An In atom (neighbours O at 2.06, 2.10, 2.13, 2.18 and 2.23 Å; H at 2.30 Å; nearest metal Ga at 2.90 Å; 2.3 Å from the defect) at interstitial H (charge 0; as H on metal; nearest metals In at 2.3 Å, In at 2.5 Å, In at 2.6 Å, Ga at 2.7 Å and In at 2.8 Å) in low-density amorphous InGaZnO4 (4.75 g/cm³) was studied in HSE06 on r2SCAN geometries (remark: a learned potential made the glass; the structure isn't a minimum in HSE06; this form is never the stable one in HSE06), where its net s spin on the atom (in its PAW sphere) equals -0.007 electrons, its net p spin on the atom (in its PAW sphere) equals -0.002 electrons and its net d spin on the atom (in its PAW sphere) equals 0.007 electrons.